Simulation summary

| Compound | Space group | Theory | Result |
|---|---|---|---|
| Ba$_4$Mn$_3$ThO$_{12}$ | R$\bar{3}$m | r2SCAN+U | electron DOS mass m$_{de}$ 15 m_e; electron effective density of states (Nc) at 300 K 1.5e+21 cm^-3; spacing of the two lowest conduction bands in the spin channel of the CBM 0.00 eV; hole mass 2.8 m_e; hole density-of-states effective mass 2.4 m_e; effective density of states at the valence band edge at 300 K 9.3e+19 cm^-3 |
| RbPbPaS$_4$ | Imma | r2SCAN+rVV10 | calculated direct gap E$_g$,dir with spin-orbit coupling included 1.21 eV |